First-principles data

## β-Si3N4(10-10) slab, initially unpassivated, carrying adsorbed chlorine at an areal density of 1.5 atoms/nm², surface unit cell of 1.32 nm²
r2SCAN+rVV10 results
remark: a rebuilt layer, which a real surface needn't reach
mean atoms-in-molecules (AIM) charge by Bader partitioning for added Cl with Si coordination number 1: -0.78 e
average Cl-Si distance for added Cl with 1 bonded Si neighbors: 2.035 Å